| Formula | Space group | Case | Functional | Remark | Surface energy γ [J/m²] | experiment |
|---|---|---|---|---|---|---|
| SrSnBr4 | #12 | (001) face | r2SCAN meta-GGA | - | 0.1 | - |
| Li3Zn2SbO6 | C2/m | (131) surface | r2SCAN meta-GGA | - | 0.9 | - |
| gamma-nitrogen | - | (103) face | r2SCAN+rVV10 | - | 0.0 | - |
| NaGeSbTe3 | #156 | (10-12) face | r2SCAN+rVV10 | - | 0.3 | - |
| AgZnGaS3 | #8 | (51-2) face | r2SCAN+rVV10 | - | 0.6 | - |
| TiWB | Cmcm | (131) surface | r2SCAN meta-GGA | - | 3.4 | - |
| Sc5TiN6 | #12 | (131) face | r2SCAN meta-GGA | - | 1.4 | - |
| barium trimolybdate (BaMo3O10) | #14 | (101) face | r2SCAN+U | - | 0.3 | - |
| wurtzite-kesterite copper zinc silicon sulfide | - | (032) face | r2SCAN+rVV10 | may be polar | 0.7 | - |
| CsPbPS4 | Pnma | (110) surface | r2SCAN+rVV10 | - | 0.3 | - |
| Fe5Ga2Si | #139 | (112) face | r2SCAN meta-GGA | - | 1.7 | - |
| Ti3NbIn2C2 | P3m1 | (0001) surface | r2SCAN meta-GGA | - | 1.9 | - |
| Mn5Sn7 | #107 | (111) face | r2SCAN meta-GGA | - | 0.7 | - |
| Be2Si2As3P | C2 | (001) surface | r2SCAN meta-GGA | - | 1.1 | - |
| Ag5Au4Sn | #2 | (10-1) face | r2SCAN meta-GGA | - | 0.8 | - |
| Zr5N2 | #15 | (201) face | r2SCAN meta-GGA | - | 2.1 | - |
| TaNb12Al3 | #47 | (102) face | r2SCAN meta-GGA | - | 2.5 | - |
| Cr5B3 | I4/mcm | (111) surface, no spin | r2SCAN meta-GGA | - | 3.8 | - |
| CaPtAl6 | #123 | (103) face | r2SCAN meta-GGA | - | 1.2 | - |
| BaCr2(P2O7)2 | P-1 | (101) surface | r2SCAN+U | - | 0.8 | - |
| Ba3TiO5 | #140 | (101) face | r2SCAN meta-GGA | - | 0.7 | - |
| Sc3Tc | #194 | (21-32) face | r2SCAN meta-GGA | perhaps lowered by a distortion | 1.2 | - |
| MoP | P-6m2 | (10-10) surface | r2SCAN meta-GGA | - | 2.3 | - |
| ScAsS | #129 | (111) face | r2SCAN+rVV10 | - | 0.8 | - |
| Fe8Al | #139 | (100) face | r2SCAN meta-GGA | - | 2.3 | - |
| CaB2C6 | #65 | (001) face | r2SCAN meta-GGA | - | 0.9 | - |
| half-Heusler LiAlSi | - | (311) face | r2SCAN meta-GGA | - | 1.2 | - |
| SnGe7Te8 | #160 | (01-12) face | r2SCAN+rVV10 | - | 0.4 | - |
| fcc platinum | - | (110) face | r2SCAN meta-GGA | - | 1.9 | Pt (Fm-3m): mean surface energy 2.28 J/m² (at the melting point) |
| LiY6Ni2 | #71 | (110) face | r2SCAN meta-GGA | - | 0.8 | - |
| Sr4Cu2O7 | #14 | (100) face | r2SCAN+U | - | 0.7 | - |
| rubidium niobate (RbNbO3) | #99 | (001) face | r2SCAN meta-GGA | may be polar | 0.6 | - |